First-principles data

At the HSE06 level, Zr adatom on free-standing monolayer 2H-WS<sub>2</sub> (remark: the same atoms are lower as another defect; such sites, shapes and spins missed their lab check) shows a perpendicular height of the Zr atom above the sheet's outermost atomic plane for q = +1 of 1.72 Å, a Q<sub>B</sub>(Zr) at q = +1 of 1.21 e, an overall spin moment when the charge is 0 of 4 μ_B, a nearest-neighbour Zr–S distance in charge state 0 of 2.45 Å, a perpendicular height of the Zr atom above the sheet's outermost atomic plane for q = 0 of 1.64 Å and a Q<sub>B</sub>(Zr) at q = 0 of 1.13 e.